We ran r²SCAN on Cu4TiGeSe3S3 (space group Cm) (2 + 2 superlattice) and found that its ρ_calc is 4.913 g/cc, its mean nearest-neighbour distance is 2.311 Å, its cell length a is 6.665 Å, its cell length b is 11.34 Å, its c-axis length is 12.91 Å and its lattice angle β of the conventional cell is 101.1 degrees. We ran LAK on Ti4CO2N (space group P4/mmm) (SL with (m, n) = (1, 1)) (remark: doubtful: it includes the strain energy of another functional's geometry) and found that its heat of formation is -1.97 eV per atom.